bare TiN(100), one impact of a neutral 15 eV Ar atom, incident along the normal, aimed at a point 0.1 Å from the middle of the widest gap between the top atoms, on a line that passes 1.40 Å from N at the top and 1.58 Å from N at the top, slab at 0 K, depths below the host's highest atom, negative above it by r2SCAN molecular dynamics (remark: one trajectory, not a mean) → instantaneous penetration depth of the projectile at 1.3 fs -3.84 Å, instantaneous penetration depth of the projectile at 8.9 fs -3.19 Å, instantaneous penetration depth of the projectile at 16.6 fs -2.54 Å, instantaneous penetration depth of the projectile at 24.4 fs -1.89 Å, instantaneous penetration depth of the projectile at 33.4 fs -1.26 Å, instantaneous penetration depth of the projectile at 38.3 fs -1.02 Å
SiO2(101) (α-cristobalite), 4.9 nm⁻² single silanols + 4.9 nm⁻² added HCl, one impact of a neutral 25 eV Ar atom, along the surface normal, aiming point 0.1 Å from the uppermost Si atom, trajectory missing Cl 2.3 Å above the top by 1.42 Å and H 0.8 Å above the top by 0.07 Å, 0 K slab, depth d > 0 below the host's highest atom, d < 0 above it by r2SCAN molecular dynamics (remark: one trajectory, not a mean) → instantaneous penetration depth of the projectile at 1.2 fs -5.68 Å, instantaneous penetration depth of the projectile at 7.1 fs -5.03 Å, instantaneous penetration depth of the projectile at 13 fs -4.38 Å, instantaneous penetration depth of the projectile at 19 fs -3.75 Å, instantaneous penetration depth of the projectile at 24 fs -3.28 Å, instantaneous penetration depth of the projectile at 26.7 fs -3.05 Å
bromine-terminated silicon (100) in the 2×1 reconstruction (one Br at each end of every dimer), one impact of a neutral 50 eV Ar atom, incident at 30° from the normal, on a line that passes 1.73 Å from Br 2.1 Å above the top and 1.54 Å from Si 1.2 Å below the top, slab at 0 K, at the moment of the greatest force on the projectile by r2SCAN molecular dynamics (remark: the slab is thin for this impact; one trajectory, not a mean) → projectile depth d below the host's uppermost atom (d < 0 above it) 1.44 Å
hydroxylated monoclinic-HfO2(-111) carrying 2.3 terminal and 2.3 bridging OH/nm², after 3.1/nm² substitutions of Cl for OH, one impact of a neutral 25 eV Ar atom, θ = 0°, aim point 0.1 Å from the topmost Hf atom, impact parameters 1.87 Å to O at the top and 0.10 Å to Hf at 1.0 Å below the top, T = 0 K, depth positive below the host's topmost atom and negative above by r2SCAN molecular dynamics (remark: one trajectory, not a mean) → instantaneous penetration depth of the projectile at 1.2 fs -3.67 Å, instantaneous penetration depth of the projectile at 7.1 fs -3.02 Å, instantaneous penetration depth of the projectile at 13 fs -2.37 Å, instantaneous penetration depth of the projectile at 18.9 fs -1.73 Å, instantaneous penetration depth of the projectile at 25 fs -1.10 Å, instantaneous penetration depth of the projectile at 32.8 fs -0.55 Å
clean W(110), one impact of a neutral 35 eV Ar atom, normal impact on a slab at 0 K, aimed 0.1 Å off center in the widest gap between top atoms, with top W atoms 1.57 and 1.73 Å off the incident axis, signed depth from the topmost host atom, negative outward by r2SCAN molecular dynamics (remark: one trajectory, not a mean) → instantaneous penetration depth of the projectile at 1 fs -3.97 Å, instantaneous penetration depth of the projectile at 6 fs -3.32 Å, instantaneous penetration depth of the projectile at 11 fs -2.67 Å, instantaneous penetration depth of the projectile at 16.1 fs -2.02 Å, instantaneous penetration depth of the projectile at 21.3 fs -1.38 Å, instantaneous penetration depth of the projectile at 27.2 fs -0.74 Å
clean Ru(0001), one impact of a neutral 75 eV Ar atom, normal impact on a slab at 0 K, aimed 0.1 Å off center in the widest gap between top atoms, with top Ru atoms 1.46 and 1.58 Å off the incident axis, signed depth from the topmost host atom, negative outward by r2SCAN molecular dynamics (remark: one trajectory, not a mean) → instantaneous penetration depth of the projectile at 22.5 fs 0.01 Å, instantaneous penetration depth of the projectile at 27.3 fs 0.65 Å, instantaneous penetration depth of the projectile at 30.5 fs 0.91 Å, instantaneous penetration depth of the projectile at 40 fs 0.54 Å, instantaneous penetration depth of the projectile at 62.2 fs -0.78 Å, instantaneous penetration depth of the projectile at 92.5 fs -2.72 Å
NH2- and NH-containing a-Si3N4 in a rearranged atomic configuration, one impact of a neutral 25 eV Ne atom, normal incidence, impact parameters 1.12 Å to N (4.2 Å deep) and 0.41 Å to Si (5.2 Å deep), slab at 0 K, depth measured from the topmost host atom, positive inward by r2SCAN molecular dynamics (remark: one trajectory, not a mean; a learned potential made the glass) → instantaneous penetration depth of the projectile at 26.4 fs 3.04 Å, instantaneous penetration depth of the projectile at 31.5 fs 3.66 Å, instantaneous penetration depth of the projectile at 36.5 fs 4.08 Å, instantaneous penetration depth of the projectile at 46.9 fs 4.22 Å, instantaneous penetration depth of the projectile at 73.9 fs 3.15 Å, instantaneous penetration depth of the projectile at 115.9 fs 1.48 Å
clean Mo(110), one impact of a neutral 75 eV Ar atom, normal impact on a slab at 0 K, aimed 0.1 Å off center in the widest gap between top atoms, with top Mo atoms 1.56 and 1.72 Å off the incident axis, signed depth from the topmost host atom, negative outward by r2SCAN molecular dynamics (remark: one trajectory, not a mean) → instantaneous penetration depth of the projectile at 0.7 fs -3.92 Å, instantaneous penetration depth of the projectile at 4.1 fs -3.27 Å, instantaneous penetration depth of the projectile at 7.5 fs -2.62 Å, instantaneous penetration depth of the projectile at 10.9 fs -1.97 Å, instantaneous penetration depth of the projectile at 14.4 fs -1.32 Å, instantaneous penetration depth of the projectile at 18.1 fs -0.68 Å
clean Cu(111), one impact of a neutral 25 eV Xe atom, target at 0 K, bombarded at normal incidence, line of incidence 0.71 and 1.90 Å from two Cu atoms in the top surface plane, depth zero at the highest host atom, negative on the vacuum side by r2SCAN molecular dynamics (remark: one trajectory, not a mean) → instantaneous penetration depth of the projectile at 1.3 fs -4.32 Å, instantaneous penetration depth of the projectile at 11.6 fs -3.70 Å, instantaneous penetration depth of the projectile at 22.3 fs -3.05 Å, instantaneous penetration depth of the projectile at 33 fs -2.40 Å, instantaneous penetration depth of the projectile at 44.2 fs -1.75 Å, instantaneous penetration depth of the projectile at 51.9 fs -1.38 Å